DFT-LDA predicts that CoGaGe in P4/nmm (-1.2% biaxial strain in the (001) plane) (remark: doubtful: the smearing may have much effect on the result) has a max. atomic spin moment m$_{s}$ of 0.000 μB. HSE gives CuV3O8 in C2/m (+1% biaxial strain in the (010) plane, other dimensions held) (remark: doubtful) a max. atomic spin moment m$_{s}$ of 0.958 μB. HSE gives Mn2SeTe in Pmmn (remark: not the ground state) a max. atomic spin moment m$_{s}$ of 4.569 μB. HSE predicts that trigonal Bi$_{2}$MnO$_{6}$ in P$\bar{3}$1m, no. 162 has a max. atomic spin moment m$_{s}$ of 3.239 μB. r²SCAN predicts that monoclinic GaCoLuO$_{4}$ in Cm, no. 8 has a max. atomic spin moment m$_{s}$ of 2.518 μB. HSE predicts that rhombohedral VGaMn$_{3}$Se$_{8}$ in R3m, no. 160 (biaxial ε$_{∥}$ = +0.5%, (0001) plane) (remark: doubtful) has a max. atomic spin moment m$_{s}$ of 3.516 μB. HSE gives rhombohedral Mn$_{3}$VSe$_{6}$ in R$\bar{3}$, no. 148 a max. atomic spin moment m$_{s}$ of 4.347 μB. TM gives rhombohedral MnNa$_{2}$TeO$_{6}$ in R3, no. 146 (spins antiparallel between neighbouring (10$\bar{1}$1) planes) a max. atomic spin moment m$_{s}$ of 2.695 μB.